Computed values

At the r2SCAN+rVV10 level, wurtzite-type GaN with calcium substituted on 25% and tin on 25% of the cation sites (fully relaxed Ga$_{24}$Ca$_{12}$Sn$_{12}$N$_{48}$ supercell, one special quasi-random structure) (remark: not checked against measurements) shows an a of 3.414 Å and a lattice constant c of 5.417 Å. According to ωB97M-V/SMD//B3LYP-D4, water-induced Si–F bond scission in the Si(SiH$_3$)$_3$–F cluster model of post-halogen-etch Si in aqueous media (in neat water with 6 additional explicit waters, associative route) (remark: this method missed its lab check) has an electronic energy ΔE of the prereaction complex referenced to the free reactants of -36.9 kJ/mol, a ΔE$_{el}$(separated reactants → intermediate adduct) of -28.8 kJ/mol, a ΔE(TS2, Si–F cleavage + H transfer) vs. separated reactants of 12.9 kJ/mol and a ΔE$_{elec}$ of the product complex vs. separated reactants of -22.8 kJ/mol. According to DFT-PBEsol, polar orthorhombic Hf$_{0.5}$Zr$_{0.5}$O$_2$ (space group Pca2₁) ((001) film with ε$_{xx}$ = ε$_{yy}$ = +1% in the film plane, one Hf$_{16}$Zr$_{16}$O$_{64}$ SQS supercell, all polar units switched together via the tetragonal phase) (remark: the same calculation in r2SCAN+rVV10 missed its lab check; real films switch at far lower fields) has a forward-switching intrinsic E$_c$, from the steepest gradient of the energy–polarization path of 13.4 MV/cm and an intrinsic switching field from the maximum slope of the energy path, backward of 13.3 MV/cm. At the r2SCAN-D4//ωB97X-D3(BJ) level, the abstraction CoCl$_2$(g) + H(g) → CoCl(g) + HCl(g) (remark: the same calculation in ωB97M-V missed its lab check on transition metals' reaction enthalpies) shows a ΔH of reaction at 298 K of -15.7 kJ/mol. At the DFT-r2SCAN level, an In atom (bonded to 6 O; 2.92 Å from the defect) at interstitial H (charge -1; as H on metal; nearest metals In at 1.9 Å, In at 2.0 Å, In at 2.9 Å, In at 3.0 Å and In at 3.2 Å) in In$_2$O$_3$ in the amorphous phase (remark: not checked against measurements; a learned potential made the glass; usually not the lowest form at this charge; without the cell's charged background, about 0.2 eV higher per unit of positive charge; with the core hole its sign may differ) shows an initial-state contribution to the In 1s binding energy shift from the average over In atoms in the defect-free film of -0.18 eV and an In 1s BE shift (initial state only, same atom, defective minus pristine) of 0.09 eV. According to r2SCAN with half a core hole, an O atom (neighbours Ga at 1.86 Å (which has 4 O), Zn at 2.12 Å (4 O), In at 2.16 Å (5 O), Zn at 2.18 Å (4 O); 2.54 Å from the defect) at an O vacancy (charge +2; the missing O was bonded to 1 In, 1 Ga and 2 Zn; nearest metals In at 2.3 Å, Zn at 2.4 Å, Zn at 2.5 Å, Ga at 3.1 Å and Zn at 3.2 Å) in amorphous InGaZnO_x (In/Ga/Zn molar ratio 4/1/1) (remark: such values missed their lab check; a learned potential made the glass; includes a lasting rearrangement of the glass) has an O K-edge XANES onset shift (same atom, with defect minus without) of -0.51 eV and an E$_{centroid}$(with defect) − E$_{centroid}$(without defect) for the same atom's O K-edge absorption of -0.09 eV. At the DFT-HSE06 level, interstitial H in non-crystalline In-Ga oxide of metal ratio In:Ga = 3:1 (averaged over 8 sites with the hydroxyl O coordinated by 2 In and 1 Ga) (remark: a learned potential made the glass; not checked against measurements) shows a lowest barrier for a single proton hop to another O in the +1 charge state of 0.50 eV. According to r2SCAN+rVV10, Au_6 cluster on the clean m-HfO$_2$($\bar{1}$11) surface (minimum-energy piled-up or vertical arrangement) has a minimum Au-Au interatomic distance in the cluster of 2.51 Å, a d$_{min}$ to surface O of 2.07 Å, a Q$_{Bader}$ of the cluster of -0.30 e, a cluster-projected net spin moment, Hirshfeld scheme of 0.0 μ_B and a binding energy of the cluster to the surface, relative to the free cluster in the same frozen geometry (positive if bound) of 5.57 eV. According to scalar-relativistic MP2, an isolated pair of neutral Br and Zr atoms (lowest electronic state found, spin-unrestricted) (remark: unlike r2SCAN's) has a difference between the numbers of majority- and minority-spin electrons at 1.2 Å of 1 and a difference between the numbers of majority- and minority-spin electrons at 1.4 Å of 1. According to r2SCAN-D4//PBE0-D3(BJ), the gas-phase reaction Hf(NMe2)3(StBu) → Hf(NMe2)3(SH) + Me2C=CH2 (remark: not checked against measurements) has an enthalpy change of the reaction at 298 K of 62.7 kJ/mol. At the r2SCAN+rVV10 level, H$_2$Se on clean anatase TiO$_2$(101) (adsorbed as the whole molecule, 0.86 per square nanometre) shows a shortest bond length between an Se atom of the adsorbate and an Ti atom of the surface of 2.90 Å and a largest change in Se-H bond length on adsorption of 0.010 Å. According to r2SCAN with semicore states, an O atom (bonded to 1 Ga and 3 Zn at 1.87 to 2.14 Å) in amorphous Ga-Zn-O with Ga:Zn = 1:2 (defect-free, melt-quenched sample 1) (remark: such values missed their lab check; a learned potential made the glass) has a ¹⁷O NMR quadrupolar coupling parameter C_Q of 3.28 MHz. According to transition-state theory on r2SCAN+rVV10, the etch step (*Ge)(*GeH)(*Si)SiH + H2O(g) → (*GeH)(*Si)SiH(OH) + *GeH (H2O breaking the Si-Ge back bond) on Si0.5Ge0.5(100)-(2×1), with one H on each dimer atom (at the Si that starts bonded to H at 1.49, Si at 2.36, Ge at 2.40 and Ge at 2.45 Å, whose 2.40 Å bond breaks, 1.22 nm² cell) (remark: this method missed its lab check on barriers; one random arrangement of the alloy) has a base-10 logarithm of the reaction rate in s⁻¹ per unoccupied site, starting from the gaseous reactant at 1 Torr and 25 °C of -16.9, a base-10 logarithm of the reaction rate in s⁻¹ per unoccupied site, starting from the gaseous reactant at 1 Torr and 250 °C of -8.7, a base-10 logarithm of the reaction rate in s⁻¹ per unoccupied site, starting from the gaseous reactant at 1 Torr and 600 °C of -4.2, a base-10 logarithm of the first-order rate constant in s⁻¹ for reaction of the adsorbed reactant at 25 °C of -11.7 and a base-10 logarithm of the first-order rate constant in s⁻¹ for reaction of the adsorbed reactant at 250 °C of -2.2. According to HSE06 on r2SCAN geometries, a Ga atom (bonded to 4 O; 2.98 Å from the defect) at an O vacancy holding two H (charge 0; as two H on metals; the missing O was bonded to 1 In and 3 Zn; nearest metals Zn at 1.8 Å, In at 2.1 Å, Zn at 2.1 Å, Zn at 2.6 Å and Zn at 3.5 Å) in amorphous InGaZnO_x (In/Ga/Zn molar ratio 1/1/2) (remark: such values missed their lab check; a learned potential made the glass) has a nuclear quadrupole coupling constant C_Q of ⁷¹Ga of 34.2 MHz. According to PBEsol + Boltzmann transport with a constant mean free path, AlPtHf (space group P$\bar{6}$2m) (r²SCAN geometry) (remark: not checked against measurements) has a relative resistivity change in a transverse magnetic field (orbital effect, averaged over three axes, B times mean free path of 100 T nm) of 0.97 %, a relative resistivity change in a transverse magnetic field (orbital effect, averaged over three axes, B times mean free path of 1000 T nm) of 30 %, a longitudinal orbital MR (three-axis average, field × mean free path = 100 T nm) of 0.45 % and a longitudinal orbital MR (three-axis average, field × mean free path = 1000 T nm) of 12 %. At the HSE06 on r2SCAN+rVV10 geometries level, w-AlN:In with In at 33.3% of cation sites ((0001) film biaxially strained by +2%, one Al$_{32}$In$_{16}$N$_{48}$ SQS, P reversal in 48 f.u., lowest path found, path unconstrained) shows a computed band gap (at the transition state) of 2.75 eV. According to DFT-PBEsol, diffusion of interstitial Co in diamond (carbon) (path: the lowest for long-range travel, charge +1) (remark: a rival form or path lies close; the same calculation in r2SCAN missed its lab check) has a ΔP$_{min}$, lowest principal value of the transition-state elastic dipole tensor less the orientational average of the ground-state one (P > 0 for expansion) of -16.5 eV, a ΔP$_2$ (ΔP$_1$ ≤ ΔP$_2$ ≤ ΔP$_3$), principal values of the saddle-point elastic dipole minus the orientation-averaged ground-state dipole, positive = expansive of 11.6 eV and a largest principal value of the saddle-point elastic dipole tensor relative to the orientationally averaged ground-state dipole tensor (positive for lattice expansion) of 14.2 eV. At the LAK + Boltzmann transport with a constant mean free path level, AgCa (space group Cmcm) (structure optimized with r2SCAN, axes chosen so that b > c > a) (remark: not checked against measurements) shows a relative resistivity change in a transverse magnetic field (orbital effect, averaged over three axes, B times mean free path of 100 T nm) of 1.6 %, a relative resistivity change in a transverse magnetic field (orbital effect, averaged over three axes, B times mean free path of 1000 T nm) of 36 %, a longitudinal orbital MR (three-axis average, field × mean free path = 100 T nm) of 0.63 % and a longitudinal orbital MR (three-axis average, field × mean free path = 1000 T nm) of 12 %. According to DFT-r2SCAN, the CsCl-type NiAl(110) / 4 atomic planes of Mo2N (fcc metal with ordered N in half of its octahedral holes)(001) / CsCl-type NiAl(110) junction (layers given from bottom to top, coincidence supercell of 3:2:3 surface cells, strain ≤ 3.2%, close-packed directions rotated by 11° then 11° from one crystal to the next) (remark: this method missed its lab check; an idealized interface) has a work of adhesion, Mo$_2$N and upper NiAl of 2.32 J/m². According to HSE06-D3(BJ)//r2SCAN+rVV10, the reaction H* + H* → H2(g) (recombinative desorption) at neighbouring atoms of two dimers in one row (Si-H and Si-H) on otherwise clean Si(001)-2×1, strained by +3.0% in its plane (2.51 nm² cell) (remark: not checked against measurements; a bare dimer is flat rather than buckled in some state; on this stretched face a flat dimer may be lower) has a reaction energy including product desorption of 1.99 eV, an energy change of reaction up to the adsorbed products of 1.98 eV and an E$_{des}$ of the gaseous product of 0.01 eV. According to r2SCAN+rVV10, a surface O atom (bonded to H and 2 Al, and to Si of the adsorbate; donating 2 H bonds to O; 0.1 Å above the adsorbate-free surface's top heavy atom; one of 2 alike) beside the adsorbed product of the step O-H* + Si2Cl6 → O-Si(SiCl3)Cl2* + HCl (SiCl3 = trichlorosilyl) on (0001)-oriented α-Al$_2$O$_3$ with its surface hydroxylated to 15.3 bridging OH per nm² (areal coverage of 0.73 per square nanometer) (remark: the product may have lower forms) has an O-H bond distance of 0.99 Å, a minimum bond distance r$_{min}$(O–Al) of 1.90 Å, a length of the longest oxygen–aluminum bond of 2.12 Å, a r(O_surf–Si_ads) of 1.93 Å and a shortest donated H-bond distance d(H···O) of 2.01 Å. According to RPBE//rev-vdW-DF2, the surface step RuH(PF$_3$)$_2$(ads) → RuH(PF$_3$)(ads) + PF$_3$(ads) on CsCl-structured RuSi(110) with mixed Ru/Si termination (remark: this method puts whole depositions too far uphill) has a reaction energy with each species adsorbed separately of 0.09 eV. According to HISS, a Si dangling bond (backed by three Si, a centre of the Pb family) near the interface of SiO$_2$/Si$_{0.75}$Ge$_{0.25}$(110) strained to Si (at a depth of 1.0 Å in the Si$_{0.75}$Ge$_{0.25}$ from interface 1) (remark: one site in one model; the same calculation in HSE06 failed its lab check on Si and SiC) has a (0/-1) charge transition level above the VBM of Si$_{0.75}$Ge$_{0.25}$ of 0.97 eV. According to scalar-relativistic PBE0, the isolated neutral Ge–Rb diatomic system (ΔE = E$_{pair}$ − ΣE_atom, lowest electronic state identified) (remark: not checked against measurements) has an E$_{int}$ at R = 0.7 Å of 594.3 eV, an E$_{int}$ at R = 0.8 Å of 351.7 eV, an E$_{int}$ at R = 0.9 Å of 221.1 eV, an E$_{int}$ at R = 1 Å of 145.1 eV, an E$_{int}$ at R = 1.1 Å of 97.51 eV and an E$_{int}$ at R = 1.2 Å of 66.19 eV.